r2SCAN+D3(BJ) run on La4SnSbSe2 (space group P2/m), neutral Sb vacancy, 32-atom cell, from the pure elements (remark: doubtful: it includes the strain energy of another functional's geometry) finished: ΔEf = 4.1 eV
HSE run on Al5 Co5 Ni2 (space group C2), neutral V_Co center (next to 2 Al, 8 Co and 2 Ni), relative to the pure elements, supercell of 36 atoms (remark: doubtful: it includes the strain energy of another functional's geometry) finished: ΔEf = 0.7 eV
r2SCAN+SOC run on Ba1 Ga2 Pd2 Sr1 (space group P-3m1), neutral V_Ga center, relative to the pure elements, supercell of 24 atoms (remark: doubtful: it includes the strain energy of another functional's geometry) finished: ΔEf = 1.1 eV
GGA-PBEsol run on Ta5Mo3 (space group P4/mmm), neutral Mo vacancy (site 1 of 2), 32-atom cell, Mo-rich finished: ΔEf = 3.1 eV
SevenNet-l3i5 (machine-learned potential) run on CaPbHf2O6 (space group Imm2), neutral Ca-on-Pb antisite, 40-atom cell, from the pure elements finished: ΔEf = -4.1 eV
HSE run on La5Ir2Sb (space group Fmmm), neutral La vacancy (3-fold site), 32-atom cell, from the pure elements (remark: doubtful: it includes the strain energy of another functional's geometry) finished: ΔEf = 1.7 eV
SevenNet-0 (machine-learned potential) run on Ag1 Cu1 Ga1 (space group P-6m2), neutral Ag_Cu center, relative to the pure elements, supercell of 36 atoms finished: ΔEf = 0.0 eV
HSE run on PdAu6Cu (space group P4/mmm), neutral Au vacancy (next to 8 Au and 4 Pd), 32-atom cell, from the pure elements (remark: doubtful: it includes the strain energy of another functional's geometry) finished: ΔEf = 1.0 eV